First-principles data

When Si-doped Cu(111)/bcc Ta(110) coincidence interface (most favourable solute site, one atom per 0.78 nm² of interface, 14:10 surface-cell matching, twisted by 10.2°, Ta lattice strained 3.1% and -2.7%) is calculated with r2SCAN meta-GGA (remark: an idealized interface, with no sites tried inside the Ta), the smallest Si-Cu spacing around the Si solute is 2.42 Å, the smallest Si-Ta spacing around the Si solute is 2.68 Å, the QTAIM charge of the Si solute is -0.26 e and the V_Vor(Si solute) is 12.7 Å3.
We ran r2SCAN meta-GGA on Si occupying an Al site at the coincidence-site-lattice Σ5 (310)[001] symmetric tilt boundary in θ-CuAl2 (most stable site, solute coverage of 1 atom per 0.91 nm²) and found that its smallest Si-Cu spacing around the Si solute is 2.45 Å, its smallest Si-Al spacing around the Si solute is 2.54 Å, its QTAIM charge of the Si solute is -1.40 e and its V_Vor(Si solute) is 14.9 Å3.